DFT results

At the r2SCAN+D3(BJ) level, C₈H₆N₂O₂Se₄ (space group P1̄) (+1.6% equibiaxial strain in (100)) shows a perpendicular strain ε⊥ along the (100) normal of -1.719 %.